First-principles data

| compound | system | functional | remark | result |
|---|---|---|---|---|
| the reaction CH3N* → CH2N* + H* on Si-terminated PtSi(011) (axes b < a < c) | - | r2SCAN+rVV10//rev-vdW-DF2 | the same calculation in rev-vdW-DF2 missed its lab check; the surface itself rearranges | intrinsic activation energy of the surface step, from the adsorbed reactant 0.50 eV |
| the reaction Al(CH3CH(CH2)CH3)(Cp)* → Al(Cp)* + CH3CH(CH2)CH3* on Al/Rh-terminated RhAl(110) | - | optB88-vdW//rev-vdW-DF2 | the same calculation in rev-vdW-DF2 missed its lab check | intrinsic activation energy of the surface step, from the adsorbed reactant 0.88 eV |
| reaction Al(N(CH3)2)2(Cp)* → Al(N(CH3)2)(Cp)* + N(CH3)2* on Al-terminated Al3Ti(110) | - | optB88-vdW//rev-vdW-DF2 | the same calculation in rev-vdW-DF2 missed its lab check | intrinsic activation energy of the surface step, from the adsorbed reactant 0.44 eV; E_a,app (from the gas-phase reactant) -2.29 eV |
| the reaction AlH3* → AlH2* + H* on Al-terminated γ-TiAl(110) | - | optB88-vdW//rev-vdW-DF2 | the same calculation in rev-vdW-DF2 missed its lab check | intrinsic activation energy of the surface step, from the adsorbed reactant 0.02 eV; E_a,app (from the gas-phase reactant) -1.90 eV |
| AlCl* → Al* + Cl* on NiAl(110) (Al/Ni termination) | - | RPBE//rev-vdW-DF2 | the saddle has no imaginary mode on a rigid slab | intrinsic activation energy of the surface step, from the adsorbed reactant 1.47 eV; E_a,app (from the gas-phase reactant) -0.54 eV |
| reaction Mo(CH3C(CH2)(CH3)N)((CH3)3CN)(N(CH3)2)2* → Mo((CH3)3CN)(N(CH3)2)2* + CH3C(CH2)(CH3)N* on Si-terminated hexagonal MoSi2(10-11) | - | rev-vdW-DF2 | this method missed its lab check; the saddle has no imaginary mode on a rigid slab; the barrier may be too low, as DFT didn't follow the whole path | intrinsic activation energy of the surface step, from the adsorbed reactant 0.96 eV |
| the reaction COOH* → CO2* + H* on Mo(110) precovered with 10.7 O per nm² | 1.12 nm² cell | rev-vdW-DF2 | this method missed its lab check on clean surfaces' barriers; the layer has a lower arrangement that the search missed; the barrier may be far too high, as the path may not begin at the reactant's lowest pose; the layer rearranges into a higher form than its reference, and a lower one may exist | intrinsic activation energy of the surface step, from the adsorbed reactant 1.69 eV; ΔE_TS relative to the clean surface (gas-phase reference for both) 1.08 eV |
| SiHCl(ads) → SiH(ads) + Cl(ads) on the Cu(111) surface | - | rev-vdW-DF2 | this method missed its lab check | intrinsic activation energy of the surface step, from the adsorbed reactant 0.29 eV |
| the reaction cyclo[C(CHC)CCCHCHCH]* → CCHCHCHC(C)CHC* on Ru(10-11) | - | r2SCAN+rVV10//rev-vdW-DF2 | the same calculation in rev-vdW-DF2 missed its lab check; the barrier may be far too high, as the path may not begin at the reactant's lowest pose | intrinsic activation energy of the surface step, from the adsorbed reactant 1.34 eV |
| reaction Cu(cyclo[CCH2CH2CHCHCH2CH2CH])(hfac)* → Cu(hfac)* + cyclo[CCH2CH2CHCHCH2CH2CH]* on Al-terminated θ-CuAl2(001) | hfac: hexafluoroacetylacetonate | r2SCAN+rVV10//rev-vdW-DF2 | the same calculation in rev-vdW-DF2 missed its lab check; the surface itself rearranges; the saddle has no imaginary mode on a rigid slab | intrinsic activation energy of the surface step, from the adsorbed reactant 1.23 eV |
| SiH2Br2* → SiH2Br* + Br* on the Si-terminated NbSi2(10-12) surface | - | rev-vdW-DF2 | this method missed its lab check; it probably has a faster way to split | intrinsic activation energy of the surface step, from the adsorbed reactant 0.14 eV; E_a,app (from the gas-phase reactant) -0.92 eV |
| the reaction Mo(NH3)(OH)* → Mo(NH3)* + OH* on Mo/N-terminated β-Mo2N(001) | - | optB88-vdW//rev-vdW-DF2 | the same calculation in rev-vdW-DF2 missed its lab check | intrinsic activation energy of the surface step, from the adsorbed reactant 0.75 eV |
| reaction Ti(N(CH3)2)2N* → Ti(N(CH3)2)N* + N(CH3)2* on N/Ti-terminated TiN(100) | - | optB88-vdW//rev-vdW-DF2 | the same calculation in rev-vdW-DF2 missed its lab check | intrinsic activation energy of the surface step, from the adsorbed reactant 1.91 eV |
| the reaction Al(CH3)Cl2* → Al(CH3)Cl* + Cl* on Rh(111) | - | rev-vdW-DF2 | this method missed its lab check | intrinsic activation energy of the surface step, from the adsorbed reactant 0.07 eV; E_a,app (from the gas-phase reactant) -1.99 eV |
| the reaction CH2CC* → CHCC* + H* on Si-terminated TaSi2(10-12) | - | optB88-vdW//rev-vdW-DF2 | the same calculation in rev-vdW-DF2 missed its lab check | intrinsic activation energy of the surface step, from the adsorbed reactant 0.74 eV |
| CH3CH2CHC* → CH3CHCHC* + H* on the Al-terminated RuAl(100) surface | - | optB88-vdW//rev-vdW-DF2 | the same calculation in rev-vdW-DF2 missed its lab check | intrinsic activation energy of the surface step, from the adsorbed reactant 0.91 eV |